## 4H-SiC [#186], Fe at the Si position, 4H, Si(h) site, charge state -1, 5 unpaired electrons, free-carrier scattering neglected, defect concentration 1×10²⁰ cm⁻³
PBEsol (partly with r2SCAN force constants) + T-matrix and Boltzmann transport results
remark: the same calculation in r2SCAN missed its lab check on dopants that give free carriers; leaves out scattering by the defect's spin or reorientation
mean phonon-defect scattering rate from the mass change alone (2 THz): 0.088 ns⁻¹
mean phonon-defect scattering rate from the mass change alone (3 THz): 0.53 ns⁻¹
mean phonon-defect scattering rate from the mass change alone (4 THz): 2.2 ns⁻¹
mean phonon-defect scattering rate from the mass change alone (6 THz): 30 ns⁻¹
mean phonon-defect scattering rate from the mass change alone (8 THz): 84 ns⁻¹
mean phonon-defect scattering rate from the mass change alone (12 THz): 40 ns⁻¹

## amorphous gallium zinc oxide with an atomic Ga:Zn ratio of 5:1, Ga atom (neighbours O at 1.81, 1.81 and 1.86 Å; nearest metal Ga at 2.72 Å; 1.59 Å from the defect) at an O vacancy (charge +1; the missing O was bonded to 3 Ga; nearest metals Ga at 1.6 Å, Ga at 1.7 Å, Ga at 2.6 Å, Ga at 3.3 Å and Ga at 3.4 Å)
LAK on r2SCAN geometries results
remark: a learned potential made the glass; the structure isn't a minimum in HSE06; this form is never the stable one in HSE06
net s spin on the atom (in its PAW sphere): 0.039 electrons
net p spin on the atom (in its PAW sphere): 0.082 electrons
net d spin on the atom (in its PAW sphere): 0.015 electrons

## gas-phase dissociative electron attachment e⁻ + Mo(O)EtCl → MoOCl⁻ + C2H5
r2SCAN-D4//ωB97X-D3(BJ) results
remark: not checked against measurements; a ground state's spin is unsure
thermochemical threshold energy at 0 K: 1.14 eV

## the gas-phase dissociation Ga(OiPr)2⁺ → Ga(OiPr)⁺ + OiPr
ωB97M-V//ωB97X-D3(BJ) results
remark: not checked against measurements
dissociation energy at 0 K: 3.55 eV